Calculated properties

Within r²SCAN+rVV10, InMg2SbTe2 (10-10) (#156) is found to have a surface energy σ of 0.63 J/m².